With DFT (r2SCAN), we obtain for LaCaGe3(010) surface in Cmcm, #63 an E_vac − EF of 2.33 eV.
With DFT (r2SCAN), we obtain for the (100) surface of SrMg4Ag in Cmcm an E_vac − EF of 3.28 eV.
With DFT (r2SCAN), we obtain for Ga2Au3Rb(100) surface in Pnma, #62 an E_vac − EF of 3.02 eV.
With DFT (r2SCAN), we obtain for the (111) surface of L12 FePt3 in Pm-3m an E_vac − EF of 5.31 eV.
Calculations on AlRh3Mg2(110) surface in Cmmm, #65 with DFT (r2SCAN) yield an E_vac − EF of 4.01 eV.
Calculations on the (221) surface of Ti6PtSb in Pm-3 with DFT-PBEsol yield an E_vac − EF of 3.62 eV.
With DFT (r2SCAN), we obtain for V2Ba2O5(103) surface in P4/mmm, #123 an E_vac − EF of 2.25 eV.
Calculations on IrRu2(021) surface in Cmcm, #63 with r2SCAN+rVV10 yield an E_vac − EF of 4.53 eV.